According to r²SCAN+rVV10//rev-vdW-DF2, the reaction Ni(acac)2* + H* → Ni(acac)* + Hacac* on Al/Ni-terminated NiAl(110) (Hacac: acetylacetone (enol), acac: acetylacetonate) (remark: the same calculation in rev-vdW-DF2 missed its lab check; only an estimate, as no saddle converged) has an activation barrier from reactants adsorbed at infinite separation of 1.47 eV.
At the rev-vdW-DF2 level, the MoO₂I₂* + B* → MoO₂I* + BI* step on the (321) surface of Mo (remark: this method missed its lab check; only an estimate, as no saddle converged; the top lies below the separated reactants or products) shows an activation barrier from reactants adsorbed at infinite separation of 0.49 eV.
According to RPBE//rev-vdW-DF2, the reaction Ta((CH3)3CNH)(NH2)* + H* → Ta(NH2)* + (CH3)3CNH2* on N-terminated ε-TaN(10-11) has an activation barrier from reactants adsorbed at infinite separation of 2.05 eV.
According to optB88-vdW//rev-vdW-DF2, the CCHCHC* + O* → CCHCC* + OH* step on the (0001) surface of Co (remark: the same calculation in rev-vdW-DF2 missed its lab check) has an activation barrier from reactants adsorbed at infinite separation of 1.88 eV.
At the optB88-vdW//rev-vdW-DF2 level, the reaction Ni(CH₂CHCH₂)₂* + H* → Ni(CH₂CHCH₂)* + CH₃CHCH₂* on Si-terminated NiSi₂(111) (remark: the same calculation in rev-vdW-DF2 missed its lab check; the saddle is only one stage's, and another may be higher; DFT didn't follow the whole path) shows an activation barrier from reactants adsorbed at infinite separation of 0.68 eV.
At the r²SCAN+rVV10//rev-vdW-DF2 level, the CH₂C(O)CHCCHCH* + O* → CH₂C(O)CHCCHC* + OH* step on the (111) surface of Rh (remark: the same calculation in rev-vdW-DF2 missed its lab check; the slab's lower magnetic state isn't used) shows an activation barrier from reactants adsorbed at infinite separation of 1.62 eV.
At the optB88-vdW//rev-vdW-DF2 level, the elementary step IrF₆* + AlCl₃* → IrF₅* + AlCl₃F* on Al/Ir-terminated IrAl(110) (remark: the same calculation in rev-vdW-DF2 missed its lab check; the surface itself rearranges; only an estimate, as no saddle converged) shows an activation barrier from reactants adsorbed at infinite separation of 0.70 eV.
According to RPBE//rev-vdW-DF2, the reaction Ta(CH₃)₃Cl₂* + AlCl₃* → Ta(CH₃)₃Cl* + AlCl₄* on the Al-terminated Al₃Ta(110) surface (remark: an adsorbed state has a lower form, perhaps behind a barrier; the barrier may be too low, as DFT didn't follow the whole path) has an activation barrier from reactants adsorbed at infinite separation of 1.10 eV.
According to RPBE//rev-vdW-DF2, the reaction NH* + O* → OH* + N* on Mo/N-terminated β-Mo2N(001) (remark: the barrier may be too low, as DFT didn't follow the whole path; a much lower path may exist) has an activation barrier from reactants adsorbed at infinite separation of 1.28 eV.
According to r²SCAN+rVV10//rev-vdW-DF2, the W(110) surface reaction H* + Zn(C₂H₅)* → C₂H₆* + Zn* (remark: the same calculation in rev-vdW-DF2 missed its lab check; a lower path, on which other bonds change too, may exist) has an activation barrier from reactants adsorbed at infinite separation of 1.57 eV.
According to RPBE//rev-vdW-DF2, the reaction Ru(acac)2* + H* → Ru(acac)* + Hacac* on Al-terminated RuAl(100) (Hacac: acetylacetone (enol), acac: acetylacetonate) (remark: only an estimate, as no saddle converged) has an activation barrier from reactants adsorbed at infinite separation of 2.16 eV.
At the optB88-vdW//rev-vdW-DF2 level, the reaction HI* + O* → OH* + I* on Al-terminated θ-CuAl2(001) (remark: the same calculation in rev-vdW-DF2 missed its lab check) shows an activation barrier from reactants adsorbed at infinite separation of 0.13 eV.
At the r²SCAN+rVV10//rev-vdW-DF2 level, the reaction TiI4* + SiCl3* → TiI3* + SiCl3I* on Si-terminated TiSi(210) (axes b < c < a) (remark: the same calculation in rev-vdW-DF2 missed its lab check; close to its periodic image, so may depend on the cell's size; a lower path, on which other bonds change too, may exist; a much lower path may exist) shows an activation barrier from reactants adsorbed at infinite separation of 2.41 eV.
At the RPBE//rev-vdW-DF2 level, Zn(C₂H₅)_ads + IrF₆_ads → Zn(C₂H₅)F_ads + IrF₅_ads over Ir(111) (remark: a lower minimum lies just before the saddle) shows an activation barrier from reactants adsorbed at infinite separation of 1.01 eV.
At the RPBE//rev-vdW-DF2 level, the reaction Co(tmeda)Cl* + Al(CH3)2Cl2* → Co(tmeda)(CH3)Cl* + Al(CH3)Cl2* on Al/Co-terminated CoAl(110) (tmeda: tetramethylethylenediamine) (remark: a bond is so stretched that an adsorbate may be little more than its pieces; a pose with a barely broken bond is lower; the barrier may be far too high, as the path may not begin at the reactant's lowest pose; only an estimate, as no saddle converged) shows an activation barrier from reactants adsorbed at infinite separation of 2.87 eV.
At the r²SCAN+rVV10//rev-vdW-DF2 level, the reaction cyclo[C(C(C)(CH3))CHCC(CH2)CHCH]* + O* → cyclo[C(C(C)(CH3))CCC(CH2)CHCH]* + OH* on Ru(0001) (remark: the same calculation in rev-vdW-DF2 missed its lab check; the barrier may be too low, as DFT didn't follow the whole path) shows an activation barrier from reactants adsorbed at infinite separation of 1.88 eV.
According to rev-vdW-DF2, the CHCHCHCHC* + O* → CHCCHCHC* + OH* step on the (111) surface of Ni (remark: this method missed its lab check; a much lower path may exist) has an activation barrier from reactants adsorbed at infinite separation of 1.47 eV.
According to RPBE//rev-vdW-DF2, adsorbed MoH₂ + adsorbed H → adsorbed MoH + adsorbed H₂ on Si-terminated tetragonal MoSi₂(112) (remark: probably too high; only an estimate, as no saddle converged) has an activation barrier from reactants adsorbed at infinite separation of 0.84 eV.
According to RPBE//rev-vdW-DF2, the C₂H₄* + O* → CH₂CH* + OH* step on the (111) surface of Pt has an activation barrier from reactants adsorbed at infinite separation of 1.48 eV.
According to rev-vdW-DF2, HI* + O* → OH* + I* on the silicon-terminated (101̄2) surface of TaSi₂ (remark: this method missed its lab check; the surface itself rearranges) has an activation barrier from reactants adsorbed at infinite separation of 0.04 eV.
At the r²SCAN+rVV10//rev-vdW-DF2 level, the reaction Si₃H₈* + Cl* → SiH₃SiH₂SiH₂* + HCl* on Ni-terminated δ-Ni₂Si(100) (axes b < a < c) (remark: the same calculation in rev-vdW-DF2 missed its lab check; an adsorbate has partly split; only an estimate, as no saddle converged) shows an activation barrier from reactants adsorbed at infinite separation of 1.47 eV.
At the RPBE//rev-vdW-DF2 level, the reaction Rh(acac)(CO)2* + H* → Rh(CO)2* + Hacac* on Al/Rh-terminated RhAl(110) (Hacac: acetylacetone (enol), acac: acetylacetonate) (remark: the saddle is only one stage's, and another may be higher; DFT didn't follow the whole path) shows an activation barrier from reactants adsorbed at infinite separation of 0.26 eV.
According to rev-vdW-DF2, the reaction Sc(Me-amd)3* + H* → Sc(Me-amd)2* + HMe-amd* on Al/Sc-terminated Al3Sc(111) (HMe-amd: N,N'-dimethylacetamidine, Me-amd: N,N'-dimethylacetamidinate) (remark: this method missed its lab check; the saddle is only one stage's, and another may be higher; DFT didn't follow the whole path) has an activation barrier from reactants adsorbed at infinite separation of 1.28 eV.
At the rev-vdW-DF2 level, the surface reaction TiBr₄* + Al* → TiBr₃* + AlBr* on the Al-terminated Al₃Ti(110) surface (remark: this method missed its lab check; the program warned about an electronic state) shows an activation barrier from reactants adsorbed at infinite separation of 0.56 eV.
At the RPBE//rev-vdW-DF2 level, the reaction Al(N(CH3)2)* + H* → Al* + HN(CH3)2* on Al-terminated γ-TiAl(110) shows an activation barrier from reactants adsorbed at infinite separation of 1.56 eV.